DFT results

| crystal | symmetry | functional | result |
|---|---|---|---|
| HNiO2 | C2/m | r2SCAN+rVV10 | magnetization M 0.0 μB/atom |
| Hf1 O6 Pb2 Ti1 | P4mm, No. 99 | GGA-PBE | hole conductivity effective mass (directional harmonic mean) 0.556 m_0 |